Formula	Case	Theory	Remark	Result
the aqueous cleavage of the Sn-O bond of Sn(OH)3-OSn(OH)2CH3 (a cluster model of a tin-oxo resist) by H2O2 (keeping its O-O bond)	3 further explicit waters, etchant at 1 mol/L, a path on which the metal first binds the new group	LC-ωPBE-D3(BJ)/SMD//B3LYP-D4	this method missed its lab check; in ωB97M-V/SMD it lies below a neighboring minimum, so is no barrier from that side; includes the metal's uptake of water; the metal may hold too few waters; forms with a further bridge, which can be much lower, were left out	Gibbs energy of the third transition state relative to the separated reactants (Sn-O breaks, 25 °C) 3.4 kJ/mol
Si-Si bond cleavage in SiH2(SiH3)-SiH3 (a cluster model of silicon) by HF2⁻ in aqueous solution	1 M etchant, 3 more waters treated explicitly, associative channel	r²SCAN-D4/SMD//B3LYP-D4	this method missed its lab check; in ωB97M-V/SMD it lies below a neighboring minimum, so is no barrier from that side	Gibbs energy of the third transition state relative to the separated reactants (Si-F forms and H transfer, 25 °C) 103.0 kJ/mol
OH⁻-induced splitting of the Si–N bond of the water-solvated silicon nitride cluster Si(NH2)3-NH2	1 M etchant, 3 more waters treated explicitly, associative channel	r²SCAN-D4/SMD//B3LYP-D4	this method missed its lab check; in ωB97M-V/SMD it lies below a neighboring minimum, so is no barrier from that side	Gibbs energy of the third transition state relative to the separated reactants (Si-N breaks and H transfer, 25 °C) 22.5 kJ/mol
aqueous cleavage of the Si-Si bond of SiH3-SiH3 (a cluster model of silicon) by F⁻	1 M etchant, 3 more waters treated explicitly, associative channel	ωB97M-V/SMD//B3LYP-D4	this method missed its lab check; no saddle was found, so a constrained structure stands in for it	Gibbs energy of the third transition state relative to the separated reactants (Si-O forms, 25 °C) 85.1 kJ/mol
aqueous GeH2(OH)-SiH3 + F⁻ reaction (Ge–Si cleavage, SiGe cluster model)	1 M etchant, 3 more waters treated explicitly, associative channel	ωB97M-V/SMD//B3LYP-D4	this method missed its lab check; no saddle was found, so a constrained structure stands in for it; in ωB97M-V/SMD it lies below a neighboring minimum, so is no barrier from that side	Gibbs energy of the third transition state relative to the separated reactants (Ge-O forms, 25 °C) 130.0 kJ/mol
Si–N bond cleavage by F⁻ in the silicon nitride cluster model Si(OH)3-NH2 in aqueous solution	1 further explicit water, etchant at 1 mol/L, associative path	DLPNO-CCSD(T)/CBS//B3LYP-D4 plus ωB97M-V/SMD solvation	this method missed its lab check; in ωB97M-V/SMD it lies below a neighboring minimum, so is no barrier from that side; with so few waters the separated reactants lie too high, so the etchant seems too reactive	Gibbs energy of the third transition state relative to the separated reactants (H transfer, 25 °C) 2.1 kJ/mol
HF2⁻-mediated Y–O bond scission in the Y2O3 model cluster YF2(H2O)-OY(OH)2(H2O) in water	3 extra explicit H2O, [etchant] = 1 M, incoming ligand coordinates to the metal first	ωB97M-V/SMD//B3LYP-D4	this method missed its lab check; in ωB97M-V/SMD it lies below a neighboring minimum, so is no barrier from that side; includes the metal's uptake of water; the metal may hold too few waters; forms with a further bridge, which can be much lower, were left out	Gibbs energy of the third transition state relative to the separated reactants (Y-O breaks, 25 °C) -104.2 kJ/mol
breaking of the silicon–silicon bond in Si(GeH3)(SiH3)(OH)-SiH3 (a molecular model of SiGe) by the F⁻ ion in water	1 M etchant, 3 more waters treated explicitly, associative channel	PBE0-D3(BJ)/SMD//B3LYP-D4	this method missed its lab check; in ωB97M-V/SMD it lies below a neighboring minimum, so is no barrier from that side	Gibbs energy of the third transition state relative to the separated reactants (H transfer, 25 °C) 55.1 kJ/mol
reaction of HF with Ge(OH)2F–OSiH3 (model compound for oxidized SiGe) that cleaves the Ge–O linkage in aqueous solution	1 M etchant, 3 more waters treated explicitly, associative channel	r²SCAN-D4/SMD//B3LYP-D4	this method missed its lab check; in ωB97M-V/SMD it lies below a neighboring minimum, so is no barrier from that side	Gibbs energy of the third transition state relative to the separated reactants (2 H transfers, 25 °C) 8.5 kJ/mol; Gibbs energy of the fourth transition state relative to the separated reactants (H transfer, 25 °C) 8.9 kJ/mol
H3O⁺-assisted cleavage of the Si–O bond by H3PO4 in water for the SiF3-OSi(OH)3 cluster model of SiO2	microsolvated by 3 additional H2O, c(preassociated etchant) = 1 mol/L, associative path	ωB97M-V/C-PCM//B3LYP-D4	this method missed its lab check; in ωB97M-V/SMD it lies below a neighboring minimum, so is no barrier from that side; a structure keeps a stray imaginary mode; the vibrations don't confirm a saddle	Gibbs energy of the third transition state relative to the separated reactants (H transfer, 25 °C) 44.0 kJ/mol
wet-etch step in which HF in water breaks the Si-Ge bond of the SiGe cluster model Si(GeH3)F2-GeH3	1 M etchant, 3 more waters treated explicitly, associative channel	LC-ωPBE-D3(BJ)/SMD//B3LYP-D4	this method missed its lab check; in ωB97M-V/SMD it lies below a neighboring minimum, so is no barrier from that side	Gibbs energy of the third transition state relative to the separated reactants (2 H transfers, 25 °C) 73.7 kJ/mol
H3O⁺-assisted cleavage of the Si–O bond by HF in water for the Si(OSiH3)2(OH)-OSiH3 cluster model of SiO2	microsolvated by 3 additional H2O, c(preassociated etchant) = 1 mol/L, associative path	DLPNO-CCSD(T)/CBS//B3LYP-D4 plus ωB97M-V/SMD solvation	this method missed its lab check; in ωB97M-V/SMD it lies below a neighboring minimum, so is no barrier from that side	Gibbs energy of the third transition state relative to the separated reactants (Si-O breaks, 25 °C) 40.3 kJ/mol
H2PO4⁻-mediated Ge–O bond scission in the GeO2 model cluster Ge(OH)3-OGe(OH)3 in water	1 M etchant, 3 more waters treated explicitly, associative channel	PBE0-D3(BJ)/SMD//B3LYP-D4	this method missed its lab check; in ωB97M-V/SMD it lies below a neighboring minimum, so is no barrier from that side	Gibbs energy of the third transition state relative to the separated reactants (Ge-O breaks, 25 °C) 14.9 kJ/mol
the aqueous cleavage of the Si-F bond of Si(OSiH3)3-F (a cluster model of fluorinated SiO2) by water	3 further explicit waters, in pure water, associative path	ωB97M-V/C-PCM//B3LYP-D4	this method missed its lab check; in ωB97M-V/SMD it lies below a neighboring minimum, so is no barrier from that side	Gibbs energy of the third transition state relative to the separated reactants (H transfer, 25 °C) 63.5 kJ/mol
aqueous reaction Si(OSiH3)2(NH2)-NHSiH3 + H2O (Si-N bond cleavage, silicon oxynitride cluster model)	associative mechanism, in pure water, 3 extra water molecules treated explicitly	r²SCAN-D4/SMD//B3LYP-D4	this method missed its lab check; in ωB97M-V/SMD it lies below a neighboring minimum, so is no barrier from that side	Gibbs energy of the third transition state relative to the separated reactants (Si-N breaks, 25 °C) 9.8 kJ/mol
the aqueous cleavage of the Si-N bond of Si(OH)3-N(SiH3)2 (a cluster model of silicon nitride) by F⁻	3 further explicit waters, etchant at 1 mol/L, associative path	LC-ωPBE-D3(BJ)/SMD//B3LYP-D4	this method missed its lab check; in ωB97M-V/SMD it lies below a neighboring minimum, so is no barrier from that side	Gibbs energy of the third transition state relative to the separated reactants (Si-N breaks and H transfer, 25 °C) 82.9 kJ/mol
splitting of the silicon model compound SiH2(OH)-SiH2OH at the Si-Si bond by the F⁻ anion in water	1 M etchant, 3 more waters treated explicitly, associative channel	LC-ωPBE-D3(BJ)/SMD//B3LYP-D4	this method missed its lab check; in ωB97M-V/SMD it lies below a neighboring minimum, so is no barrier from that side	Gibbs energy of the third transition state relative to the separated reactants (H transfer, 25 °C) 72.7 kJ/mol
the aqueous cleavage of the Si-O bond of Si(OH)3-OAs(OH)2 (a cluster model of arsenic-doped oxide) by HF with H3O⁺	3 further explicit waters, etchant at 1 mol/L, its parts already together, associative path	PBE0-D3(BJ)/SMD//B3LYP-D4	this method missed its lab check; in ωB97M-V/SMD it lies below a neighboring minimum, so is no barrier from that side	Gibbs energy of the third transition state relative to the separated reactants (H transfer, 25 °C) 30.3 kJ/mol
OH⁻-induced splitting of the Si–N bond of the water-solvated silicon nitride cluster SiH(OH)2-NHSiH3	1 M etchant, 3 more waters treated explicitly, associative channel	r²SCAN-D4/SMD//B3LYP-D4	this method missed its lab check; in ωB97M-V/SMD it lies below a neighboring minimum, so is no barrier from that side	Gibbs energy of the third transition state relative to the separated reactants (Si-N breaks, 25 °C) 26.3 kJ/mol
Si–O bond cleavage in Si(OH)3-OSiH3 (SiO2 cluster model) by two HF molecules in aqueous solution	microsolvated by 3 additional H2O, c(preassociated etchant) = 1 mol/L, associative path	ωB97M-V/SMD//B3LYP-D4	this method missed its lab check; in ωB97M-V/SMD it lies below a neighboring minimum, so is no barrier from that side	Gibbs energy of the third transition state relative to the separated reactants (Si-O breaks, 25 °C) 40.0 kJ/mol
HF-induced Si–Si bond scission in the silicon model cluster SiH2(OH)–SiH2SiH3 in the aqueous phase	1 M etchant, 3 more waters treated explicitly, associative channel	LC-ωPBE-D3(BJ)/SMD//B3LYP-D4	this method missed its lab check; in ωB97M-V/SMD it lies below a neighboring minimum, so is no barrier from that side	Gibbs energy of the third transition state relative to the separated reactants (H transfer, 25 °C) 70.6 kJ/mol
Ga–N bond cleavage in Ga(OH)2(H2O)-NHGa(OH)2(H2O) (GaN cluster model) by two HF molecules in aqueous solution	pathway with the new ligand coordinating to the metal first, 3 additional explicit waters, preformed etchant complex at 1 mol/L	ωB97M-V/C-PCM//B3LYP-D4	this method missed its lab check; no saddle was found, so a constrained structure stands in for it; includes the metal's uptake of water; the metal may hold too few waters; forms with a further bridge, which can be much lower, were left out	Gibbs energy of the third transition state relative to the separated reactants (Ga-N breaks and H transfer, 25 °C) -6.3 kJ/mol
cleavage of the Si–N bond of the silicon nitride cluster model Si(OH)F2-NHSiH3 by H3PO4 in aqueous solution	1 M etchant, 3 more waters treated explicitly, associative channel	ωB97M-V/SMD//B3LYP-D4	this method missed its lab check; no saddle was found, so a constrained structure stands in for it	Gibbs energy of the third transition state relative to the separated reactants (Si-N breaks, 25 °C) 19.1 kJ/mol
Si–O bond-breaking reaction in acid hydrolysis of SiGe oxide with H3O⁺(aq), modeled by the SiF3-OGe(OH)3 cluster	1 M etchant, 3 more waters treated explicitly, associative channel	ωB97M-V/SMD//B3LYP-D4	this method missed its lab check; in ωB97M-V/SMD it lies below a neighboring minimum, so is no barrier from that side; probably too high, as the hydronium must stay beside the bond	Gibbs energy of the third transition state relative to the separated reactants (H transfer, 25 °C) 49.9 kJ/mol
the aqueous cleavage of the Ga-O bond of Ga(OH)2(H2O)-OZn(OH)(H2O)2 (a cluster model of an oxide of In, Ga, Zn or Sn, such as IGZO or ITO) by oxalic acid	3 further explicit waters, etchant at 1 mol/L, a path on which the metal first binds the new group	r²SCAN-D4/SMD//B3LYP-D4	this method missed its lab check; in ωB97M-V/SMD it lies below a neighboring minimum, so is no barrier from that side; includes the metal's uptake of water; the metal may hold too few waters; forms with a further bridge, which can be much lower, were left out	Gibbs energy of the third transition state relative to the separated reactants (H transfer, 25 °C) -55.9 kJ/mol
F⁻-assisted hydrolysis of the Si–N bond in the silicon nitride cluster model Si(NHSiH3)2F-NHSiH3 in aqueous solution	1 M etchant, 3 more waters treated explicitly, associative channel	ωB97M-V/SMD//B3LYP-D4	this method missed its lab check; in ωB97M-V/SMD it lies below a neighboring minimum, so is no barrier from that side	Gibbs energy of the third transition state relative to the separated reactants (Si-N breaks, 25 °C) 16.3 kJ/mol
aqueous reaction Si(OH)2NH(SiH2NH)2 (ring cluster model of silicon nitride) + H3PO4 with Si–N cleavage at Si(OH)2-NH	1 M etchant, 3 more waters treated explicitly, associative channel	PBE0-D3(BJ)/SMD//B3LYP-D4	this method missed its lab check	Gibbs energy of the third transition state relative to the separated reactants (Si-N breaks, 25 °C) 20.2 kJ/mol; Gibbs energy of the product complex relative to the separated reactants (25 °C) -52.5 kJ/mol
HF2⁻-mediated Si–Ge bond scission in the SiGe model cluster Si(SiH3)2(OH)-GeH3 in water	1 M etchant, 3 more waters treated explicitly, associative channel	PBE0-D3(BJ)/SMD//B3LYP-D4	this method missed its lab check; in ωB97M-V/SMD it lies below a neighboring minimum, so is no barrier from that side	Gibbs energy of the third transition state relative to the separated reactants (H transfer, 25 °C) 44.6 kJ/mol
the aqueous cleavage of the Si-N bond of Si(NH2)2(OH)-NHSiH3 (a cluster model of silicon nitride) by water (helped by NH4⁺)	3 further explicit waters, etchant at 1 mol/L, associative path	PBE0-D3(BJ)/SMD//B3LYP-D4	this method missed its lab check; in ωB97M-V/SMD it lies below a neighboring minimum, so is no barrier from that side	Gibbs energy of the third transition state relative to the separated reactants (H transfer, 25 °C) -3.8 kJ/mol
aqueous cleavage of the Si-O bond of Si(OH)2-O in the ring Si(OH)2O(SiH2O)3 (a cluster model of SiO2) by H3PO4	1 M etchant, 3 more waters treated explicitly, associative channel	r²SCAN-D4/SMD//B3LYP-D4	this method missed its lab check; in ωB97M-V/SMD it lies below a neighboring minimum, so is no barrier from that side	Gibbs energy of the third transition state relative to the separated reactants (Si-O breaks, 25 °C) 62.7 kJ/mol
Si-Si bond cleavage by aqueous HF2⁻ at SiH2-SiH2 in the SiH2(SiH2)4 ring cluster model of amorphous silicon	1 M etchant, 3 more waters treated explicitly, associative channel	ωB97M-V/C-PCM//B3LYP-D4	this method missed its lab check; no saddle was found, so a constrained structure stands in for it	Gibbs energy of the third transition state relative to the separated reactants (Si-F forms and 2 H transfers, 25 °C) 79.2 kJ/mol
Si–O bond cleavage in the low-k organosilicate cluster model Si(CH3)(OH)2–OSiH3 by two HF molecules in aqueous solution	microsolvated by 3 additional H2O, c(preassociated etchant) = 1 mol/L, associative path	ωB97M-V/C-PCM//B3LYP-D4	this method missed its lab check; in ωB97M-V/SMD it lies below a neighboring minimum, so is no barrier from that side	Gibbs energy of the third transition state relative to the separated reactants (Si-O breaks, 25 °C) 45.1 kJ/mol